First-principles data

- gaseous triaz, name: the neutral radical of the 1,3-diisopropyltriazenido ligand: ωB97X-D3(BJ) Hirshfeld spin population per CH group 0.03, min. Hirshfeld spin on one N atom 0.23, max. Hirshfeld spin on any one N atom 0.34
- gaseous HNiPr2⁺, doublet, cation of: diisopropylamine: ωB97X-D3(BJ) Hirshfeld spin population per CH group 0.06, unpaired spin population on the NH group from Hirshfeld analysis 0.69